[HSE] NiPt (C2/m, monoclinic), point defect Co_Ni (next to 4 Ni and 8 Pt), site fraction 1/16 (remark: doubtful: the cells may be in different spin or electronic states, so their differences needn't come from the stated change): density of states within about 0.4 eV of the Fermi level = 0.323 states/eV per atom, spin polarisation near the Fermi level = -21.65 %, net spin moment of the cell = 21.27 μB, largest spin moment on one atom = 2.392 μB
[vdW-DF3-opt1] 2H-TaS2 (P63/mmc), As substituting for Ta, 1 in 8 (remark: doubtful: the cells may differ in a second way, such as a distortion that only some of them made, so their differences needn't come from the stated change): density of states within about 0.4 eV of the Fermi level = 0.514 states/eV per atom
[r²SCAN] Ni4AuGa3 (P4/mmm), neutral Au-on-Ni antisite, 32-atom cell: density of states within about 0.4 eV of the Fermi level = 0.469 states/eV per atom
[BEEF-vdW] Zr5C2N3 (I4/mmm, tetragonal), neutral point defect V_N (site 2 of 2), periodic cell with 50 atoms: density of states within about 0.4 eV of the Fermi level = 0.293 states/eV per atom
[r²SCAN+SOC] Zr3Pd5 (P4/mmm): density of states within about 0.4 eV of the Fermi level = 0.551 states/eV per atom
[GGA-PBEsol] Fe8In (C2/m, monoclinic): density of states within about 0.4 eV of the Fermi level = 0.964 states/eV per atom, spin polarisation near the Fermi level = -2.89 %, largest spin moment on one atom = 2.398 μB
[WC] La2RhNi3Si4 (P-4m2, tetragonal), neutral point defect O_i, periodic cell with 30 atoms: density of states within about 0.4 eV of the Fermi level = 0.540 states/eV per atom
[HSE12s] Ta2W3MoN6 (Cm, monoclinic), neutral point defect W_Ta (site 2 of 2), periodic cell with 36 atoms: density of states within about 0.4 eV of the Fermi level = 0.401 states/eV per atom
[HSE] HfTi4C2N3 (C2/m, monoclinic), neutral point defect V_N (next to 2 Hf and 4 Ti), periodic cell with 30 atoms: density of states within about 0.4 eV of the Fermi level = 0.248 states/eV per atom
[mBEEF] Ta3Sn (Pm-3n, cubic), point defect Co_Sn, 25% Co-doped: density of states within about 0.4 eV of the Fermi level = 1.139 states/eV per atom
[HISS] Ti5Sn3 (P63/mcm, hexagonal), point defect Zr_Ti (15-fold site), site fraction 1/20: density of states within about 0.4 eV of the Fermi level = 0.447 states/eV per atom
[BEEF-vdW] BaY2S3 (P-3m1): density of states within about 0.4 eV of the Fermi level = 0.394 states/eV per atom
[HISS] Nb2WMoSe8 (P1): density of states within about 0.4 eV of the Fermi level = 0.327 states/eV per atom
[GGA-PBEsol] Hf2ZrNi (P4/mmm, tetragonal), point defect Ta_Hf, site fraction 1/16: density of states within about 0.4 eV of the Fermi level = 0.896 states/eV per atom
[r²SCAN] Ca3Ag2Al7 (R-3m, rhombohedral): density of states within about 0.4 eV of the Fermi level = 0.359 states/eV per atom
[HSE] Nb3Mo3SnGe (R3, rhombohedral): density of states within about 0.4 eV of the Fermi level = 0.325 states/eV per atom
[AM05] Ta4FeP (P4/mcc, tetragonal), neutral point defect Fe_Ta, periodic cell with 24 atoms: density of states within about 0.4 eV of the Fermi level = 0.846 states/eV per atom, spin polarisation near the Fermi level = -3.10 %, net spin moment of the cell = 1.308 μB, largest spin moment on one atom = 1.808 μB
[WC] V3S2, two-dimensional structure: density of states within about 0.4 eV of the Fermi level = 0.791 states/eV per atom
[TPSS] ThSi2-type yttrium disilicide (I41/amd, tetragonal), point defect Lu_Y, site fraction 1/10: density of states within about 0.4 eV of the Fermi level = 0.422 states/eV per atom
[rev-vdW-DF2] CaSn2 (R-3m, rhombohedral), point defect Cd_Sn (6-fold site), site fraction 1/16: density of states within about 0.4 eV of the Fermi level = 0.214 states/eV per atom
[GGA-PBEsol] InB2P2As (P3m1, trigonal), point defect Ge_As, site fraction 1/4: density of states within about 0.4 eV of the Fermi level = 0.166 states/eV per atom
[GGA-PBEsol] Ge8SiC (Imm2, orthorhombic), point defect Al_Si, site fraction 1/5: density of states within about 0.4 eV of the Fermi level = 0.128 states/eV per atom
[GGA-PBEsol] manganese metal (Cmcm, orthorhombic), neutral point defect H_i, periodic cell with 24 atoms: density of states within about 0.4 eV of the Fermi level = 1.223 states/eV per atom
[GGA-PBEsol] Hf3Rh2NiGa3 (P31m): density of states within about 0.4 eV of the Fermi level = 0.501 states/eV per atom